Calculated properties

According to DFT-r2SCAN, a missing O atom near the SiO2-on-Si3N4 interface (z = 5.1 Å into a-SiO2 (z = 0 at interface 1), bonding neighbors: 2 Si) (remark: one site in one model; a metastable level in HSE06; includes a wider rearrangement of the stack; not converged with the cell's size; the same calculation in HSE06 missed its lab check) has an ε(+2/+1) − E_VBM, a-Si3N4 of 0.31 eV.